{"formula": "NbAu2", "sg": "P6/mmm", "case": "r2SCAN structure", "xc": "r2SCAN with spin–orbit coupling", "remark": "the lattice has imaginary phonons at 295 K in one or more functionals", "ρ₀λ product along a (constant mean free path approximation) [×10⁻¹⁶ Ω m²]": 32.2, "resistivity–mean free path product for transport along c, constant-λ approximation [×10⁻¹⁶ Ω m²]": 9.22, "ρ_0λ from the directionally averaged conductivity in the constant-mean-free-path approximation [×10⁻¹⁶ Ω m²]": 17.6}
{"formula": "decomposition of adsorbed CH2C(O)O to adsorbed CH2 and adsorbed CO2 on the Co(0001) surface", "xc": "harmonic transition-state theory on RPBE//rev-vdW-DF2", "lg(k_fwd/s⁻¹) at 200 °C": 6.5, "lg(k_fwd/s⁻¹) at 300 °C": 7.7, "lg(k_fwd/s⁻¹) at 400 °C": 8.5, "common logarithm of the rate constant of the back reaction in s⁻¹ per site, at 300 °C and unit coverages": 1.0}
{"formula": "underdense amorphous InGaZnO4 of density 4.75 g/cm³", "case": "H atom (neighbours Ga at 1.59 Å (which has 3 O); nearest O at 2.63 and 2.70 Å) at an O vacancy holding one H (charge -1; as H on metal; the missing O was bonded to 1 In and 2 Ga; nearest metals Ga at 1.6 Å, Ga at 1.8 Å, In at 2.3 Å, Zn at 3.2 Å and Zn at 3.2 Å)", "xc": "HSE06 on r2SCAN geometries", "remark": "such values missed their lab check, which had only other elements; a learned potential made the glass; metals trap two of the electrons, and in HSE06 such forms are almost never as stable as charge +1", "²H C_Q [MHz]": 0.063, "η_Q": 0.20}
{"formula": "c-indium oxide", "case": "O_{i}, ground-state structure at each charge state q", "xc": "DFT-HSE06", "remark": "not checked against measurements", "defect relaxation volume for q = 0 [Å3]": 8.2, "min. slope of formation energy vs. (001) biaxial tensile strain across orientational variants of the defect, charge 0 [meV/%]": -108, "maximum dE_f/dε over defect orientations for biaxial tensile strain in the (001) plane, charge state 0 [meV/%]": -65, "strain derivative of the defect formation energy for uniaxial stress along [110] (tensile strain positive), charge state 0, minimum over defect orientations [meV/%]": -65, "rate of change of the formation energy with uniaxial-stress tensile strain along [110], q = 0, highest value over orientations [meV/%]": -8}
{"formula": "reaction MoCp(CO)2(NO)* → Mo(CO)2(NO)* + (Cp)* on Mo(111)", "xc": "r2SCAN+rVV10//rev-vdW-DF2", "remark": "the same calculation in rev-vdW-DF2 missed its lab check; it probably has a faster way to split", "energy barrier for the surface reaction from the adsorbed initial state [eV]": 0.84, "transition-state energy relative to the gas-phase reactant [eV]": -5.39}
{"formula": "β-Si3N4(0001) surface with OH and NH densities of 6.0 and 6.0 nm⁻², respectively", "case": "reaction O-H* + Hf(MeCp)2Me(OMe) → O-Hf(MeCp)2(OMe)* + CH4 (Hf(MeCp)2Me(OMe) = methoxo(methyl)bis(methylcyclopentadienyl)hafnium), A = 1.50 nm², P = 10 Pa", "xc": "transition-state theory on r2SCAN+rVV10", "remark": "not checked against measurements; the slab has a lower form; with estimated vibrations", "E_a,des of the gaseous product at 250 °C (Arrhenius) [eV]": 0.13, "log10(A_des / s⁻¹) for the gaseous product at 250 °C": 12.5, "log10 of the rate coefficient for desorption of the gaseous product in s⁻¹ at 250 °C": 11.3}
{"formula": "Q³ α-cristobalite SiO2(101) surface (4.9 SiOH nm⁻²)", "case": "band of the O-H stretch of OH bonded to Si (one mode per cell) at the reacting site after the step O-H* + MoOCl4 → O-MoOCl3* + HCl, 1.6 nm² surface cell", "xc": "r2SCAN+rVV10", "remark": "not checked against measurements; the product may have lower forms", "per-cell infrared absorption intensity for light polarized normal to the surface [km/mol]": 9.4}
{"formula": "In-Ga-Zn oxide (amorphous, 1:3:2 metal atomic ratio)", "case": "O atom (bonded to 2 Ga and 1 Zn; 3.92 Å from the defect) at interstitial H (charge +1; as a hydroxyl; nearest metals Ga at 2.4 Å, In at 2.7 Å, In at 2.7 Å, Ga at 3.0 Å and Zn at 3.3 Å)", "xc": "HSE06 on r2SCAN geometries", "remark": "such values missed their lab check; a learned potential made the glass", "¹⁷O quadrupolar coupling constant C_Q [MHz]": 5.95}
{"formula": "gas-phase dissociation SiMe3I⁻ (in loosely held pieces) → SiMe2I + CH3⁻", "xc": "ωB97M-V//ωB97X-D3(BJ)", "remark": "not checked against measurements; the ion is at best metastable; a dipole-bound anion wouldn't show in this basis", "ΔE_diss(0 K) [eV]": 3.67}
{"formula": "HexSH adsorbed on Si(100)-(2×1), with one OH and one H on each dimer, and every OH on the same side of the row", "case": "0.85 intact molecules per nm²", "xc": "r2SCAN+rVV10", "surface distortion energy [eV]": 0.07, "deformation energy of the adsorbate [eV]": 0.03, "interaction energy of the deformed adsorbate and surface [eV]": -0.82, "nonlocal vdW term of the adsorption energy [eV]": -0.37}
{"formula": "AlH3(NMe3) adsorbed on bare Rh(111)", "case": "1.01 intact molecules per nm²", "xc": "r2SCAN+rVV10", "remark": "this method missed its lab check; partly dissociated, with a bond stretched by over 18%", "adsorption energy (negative if bound) [eV]": -4.58}
{"formula": "BaPtIn2", "sg": "Cmcm", "case": "r2SCAN structure, axes a < c < b", "xc": "DFT-PBEsol", "ballistic conductance per unit area across the (111) plane [×10¹⁵ S/m²]": 0.351}
{"formula": "interstitial H in amorphous In-Ga-Zn oxide (In:Ga:Zn = 2:1:2)", "case": "mean over sites", "xc": "DD-PBE0 + transition-state theory with r2SCAN prefactors", "remark": "a learned potential made the glass; not checked against measurements", "log₁₀ Γ (Γ in s⁻¹), minimum-barrier O-to-O proton hop, charge +1, T = 100 °C": 3.8, "log₁₀ Γ (Γ in s⁻¹), minimum-barrier O-to-O proton hop, charge +1, T = 250 °C": 6.5, "log₁₀ Γ (Γ in s⁻¹), minimum-barrier O-to-O proton hop, charge +1, T = 400 °C": 7.9}
{"formula": "In-Ga-Zn oxide (amorphous, 1:2:1 metal atomic ratio)", "case": "O atom (bonded to 1 In, 1 Ga and 1 Zn; 2.92 Å from the defect) at an O vacancy (charge 0; the missing O was bonded to 1 In, 2 Ga and 1 Zn; nearest metals In at 1.4 Å, Ga at 1.8 Å, Zn at 2.5 Å, Ga at 2.5 Å and Ga at 3.5 Å)", "xc": "DFT-r2SCAN", "remark": "such values missed their lab check; a learned potential made the glass", "¹⁷O quadrupolar coupling constant C_Q [MHz]": 4.33, "η_Q": 0.65}
{"formula": "missing O atom with Cl added, near the boundary of amorphous HfO2 on amorphous In2O3", "case": "distance from interface 1 into the amorphous HfO2: 0.0 Å", "xc": "DFT-HSE06", "remark": "one site in one model; shallow levels aren't counted", "equilibrium charge state over the entire bandgap of amorphous In2O3 [e]": 1}
{"formula": "(Hf, C)-codoped rock-salt Al0.75Sc0.25N with 8.33% of the cations replaced by Hf and 8.33% of the anions by C", "case": "0 GPa, Al32Sc12Hf4C4N44 quasirandom supercell, single configuration", "xc": "DFT (LDA)", "remark": "not checked against measurements", "a-axis lattice parameter [Å]": 4.203}